Calculated properties

orthorhombic Pt3Sn2Sb in Cmcm; r2SCAN; interband ε2 (0.5 eV): 78; interband ε2 (0.75 eV): 35; interband ε2 (1 eV): 25; interband ε2 (1.25 eV): 24; interband ε2 (1.5 eV): 21; interband ε2 (2 eV): 15
PbSe2 in Pa-3; r²SCAN+rVV10 shifted to the HSE06 gap; refractive index at long wavelengths: 3.23; electronic permittivity: 10.5; refractive index at 589 nm: 3.18; onset of direct absorption at 1 per μm: 1.22 eV; calculated onset above band gap: 0.30 eV; onset of direct absorption at 10 per μm: 1.55 eV
monoclinic BaIn3Sn2 in C2/m; r2SCAN; electrons per atom (filled shells, Ba 5p): 6.0; band centre from the Fermi level (filled shells, Ba 5p): -14.33 eV; electrons per atom (filled shells, In 5s): 1.3; band centre from the Fermi level (filled shells, In 5s): -5.28 eV; electrons per atom (filled shells, In 5p): 1.9; band centre from the Fermi level (filled shells, In 5p): -3.38 eV
orthorhombic Mn3TeO8 in Cmc21; r²SCAN+U; energy above hull: 67 meV/atom; density: 5.05 g/cm³; formation energy with spin-orbit coupling: -1.634 eV/atom
triclinic Li4TlMn3Cl12 in P1; r²SCAN+U+rVV10; band centre from the valence band top (filled shells, Cl 3p): -2.32 eV
monoclinic AgOs2O2Br6 in Cm; r²SCAN+rVV10; interband ε2 (3 eV): 3.4; interband ε2 (5 eV): 5.2
MnNiPtZn in I-4m2; r2SCAN; largest spin moment within a sphere: 3.86 μB
orthorhombic YNiZn2 in Cmcm; r2SCAN; elastic constant (C44): 38.1 GPa; elastic constant (C55): 74.3 GPa; elastic constant (C66): 32.8 GPa
monoclinic Cs7Fe4S8 in Cc; r²SCAN+rVV10; bulk over shear modulus: 2.67; longitudinal sound speed: 2.89 km/s; transverse sound speed: 1.45 km/s; mean sound speed: 1.62 km/s; Debye temperature: 154 K; minimum lattice thermal conductivity: 0.33 W/(m K)
orthorhombic Ca5IrAu2 in Pbam; r2SCAN; states at the Fermi level per eV per atom of its element (Ca 3d): 0.27; states at the Fermi level per eV per atom of its element (Ir 5d): 0.16; states at the Fermi level per eV per atom of its element (Au 5d): 0.021
PdAl in P213; r2SCAN; shear modulus: 73.8 GPa; Young's modulus: 193 GPa; Poisson ratio: 0.31; density: 7.70 g/cm³; hydrostatic bulk modulus: 166 GPa; universal anisotropy index: 0.02 [lab value: PdAl (rhombohedral, R-3): density = 7.75 g/cm³ (298 K, X-ray density, X-ray diffraction)]
monoclinic Sc3AsTe2 in C2/c; r2SCAN; permittivity at 633 nm (ε1): 5.5; permittivity at 633 nm (ε2): 4.6
orthorhombic Ca2Rh5B4 in Fmmm; r2SCAN; plasma frequency: 3.45 eV; rms Fermi velocity: 3.99 ×10⁵ m/s; resistivity times mean free path: 18.9 ×10⁻¹⁶ Ω m²; lowest plasma frequency: 3.08 eV; highest plasma frequency: 3.72 eV; resistivity times mean free path along best axis: 17.5 ×10⁻¹⁶ Ω m²
Y4IrSi3 in Pmm2; r2SCAN; calculated band gap: 0.00 eV
monoclinic Ge(SeO3)2 in P21/c; r2SCAN; field gradient Vzz (Ge): 1.11 ×10²¹ V/m²; field gradient's asymmetry (Ge): 0.03; quadrupole coupling size (Ge): 5.27 MHz; highest NQR line (Ge): 0.879 MHz; field gradient Vzz (Se): -34.6 ×10²¹ V/m²; field gradient's asymmetry (Se): 0.09
orthorhombic La2Co2Cu in Immm; r2SCAN; plasma frequency: 2.32 eV; rms Fermi velocity: 2.91 ×10⁵ m/s; resistivity times mean free path: 29.8 ×10⁻¹⁶ Ω m²; lowest plasma frequency: 2.23 eV; highest plasma frequency: 2.42 eV; resistivity times mean free path along best axis: 29.3 ×10⁻¹⁶ Ω m²
orthorhombic LaGe3 in Cmcm; r2SCAN; electrons per atom (filled shells, La 5d): 2.2; band centre from the Fermi level (filled shells, La 5d): -2.43 eV; electrons per atom (filled shells, La 4f): 0.2; band centre from the Fermi level (filled shells, La 4f): -1.58 eV; electrons per atom (filled shells, Ge 4s): 1.4; band centre from the Fermi level (filled shells, Ge 4s): -8.09 eV
monoclinic La3Pd4Zn7 in C2/m; r2SCAN; elastic constant (C11): 139 GPa; elastic constant (C12): 70.1 GPa; elastic constant (C13): 61.0 GPa; elastic constant (C22): 127 GPa; elastic constant (C23): 80.0 GPa; elastic constant (C33): 115 GPa
CoAuAl2 in P4/mmm; r2SCAN; absorption of a small sphere in water (400 to 700 nm): 15 μm²/μm³; absorption of a small sphere in water (700 to 1350 nm): 6.0 μm²/μm³
Mg2AlSn in I4/mmm; r2SCAN; interband ε2 (3 eV): 12; interband ε2 (5 eV): 1.8
trigonal LiMnFeF6 in P321; r²SCAN+U; shear modulus: 39.3 GPa; Young's modulus: 102 GPa; Poisson ratio: 0.30; density: 3.82 g/cm³; hydrostatic bulk modulus: 83.3 GPa; universal anisotropy index: 0.40
orthorhombic FrGdGeS4 in P212121; r²SCAN+rVV10; formation energy: -1.48 eV per atom
tetragonal HfPdPtZn in I-4m2; r2SCAN; states at the Fermi level per eV per atom of its element (Hf 5d): 0.28; states at the Fermi level per eV per atom of its element (Pd 4d): 0.20; states at the Fermi level per eV per atom of its element (Pt 5d): 0.12; states at the Fermi level per eV per atom of its element (Zn 3d): 0.005
monoclinic K3Pr2TbSe6 in C2/m; r²SCAN+rVV10; mean electron effective mass: 0.53 electron masses